First-principles data

[r2SCAN, Reuss's bound at 300 K] GeSi7 (space group P-43m, no. 215): Reuss bulk modulus at 300 K by r2SCAN = 92.0 GPa
[r2SCAN, Reuss's bound at 300 K] SmAlO3 (space group Pnma): Reuss bulk modulus at 300 K by r2SCAN = 190.3 GPa [experiment: bulk modulus 198 GPa (perovskite, isotropic aggregate)]
[r2SCAN, Reuss's bound at 300 K] ScAlB3 (space group Cmcm): Reuss bulk modulus at 300 K by r2SCAN = 177.7 GPa
[r2SCAN, Reuss's bound at 300 K] TiMoB2 (space group Amm2, no. 38): Reuss bulk modulus at 300 K by r2SCAN = 265.9 GPa
[r2SCAN, Reuss's bound at 300 K] orthorhombic barium metaniobate (space group C222_1, no. 20): Reuss bulk modulus at 300 K by r2SCAN = 89.0 GPa
[r2SCAN, Reuss's bound at 300 K] NaTa3O8 (space group P2_1/c, no. 14): Reuss bulk modulus at 300 K by r2SCAN = 119.1 GPa
[r2SCAN, Reuss's bound at 300 K] CaRuRhSi2 (space group I-4m2, no. 119): Reuss bulk modulus at 300 K by r2SCAN = 118.4 GPa
[r2SCAN, Reuss's bound at 300 K] Ag2SiSe3 (space group P2_1/c, no. 14): Reuss bulk modulus at 300 K by r2SCAN = 32.9 GPa
[r2SCAN, Reuss's bound at 300 K] GaCr4Te8 (space group F-43m, no. 216): Reuss bulk modulus at 300 K by r2SCAN = 37.1 GPa
[r2SCAN, Reuss's bound at 300 K] Hf2Ni21B6 (space group Fm-3m, no. 225): Reuss bulk modulus at 300 K by r2SCAN = 233.8 GPa
[r2SCAN, Reuss's bound at 300 K] MnPd4 (space group Cmmm, no. 65): Reuss bulk modulus at 300 K by r2SCAN = 156.4 GPa
[r2SCAN, Reuss's bound at 300 K] TiNb2C2 (space group C2/c): Reuss bulk modulus at 300 K by r2SCAN = 204.5 GPa
[r2SCAN, Reuss's bound at 300 K] LaHf3N4 (space group P6_3/mmc, no. 194): Reuss bulk modulus at 300 K by r2SCAN = 207.2 GPa
[r2SCAN, Reuss's bound at 300 K] MnNi4Al3 (space group R-3m): Reuss bulk modulus at 300 K by r2SCAN = 161.4 GPa
[r2SCAN, Reuss's bound at 300 K] Zr8SnSi7 (space group P-1, no. 2): Reuss bulk modulus at 300 K by r2SCAN = 136.0 GPa
[r2SCAN, Reuss's bound at 300 K] Fe6Ga (space group R-3m, no. 166): Reuss bulk modulus at 300 K by r2SCAN = 157.7 GPa